Crystal	Symmetry	Theory	Calculated band gap [eV]
KGd2CuS4	Cmcm	HSE06 hybrid DFT	1.9
Ti3Cu2	I4/mmm	r2SCAN meta-GGA	0.0